DFT results

We ran LDA on SnGe [F-43m] and found that its volume per atom is 27.3 Å3/atom.